Computed values

PET-OMat-S (machine-learned potential) predicts that the (11-20) surface of NiAl6 in R-3m (4.2 Å film) has a surface energy of 1.12 J/m2.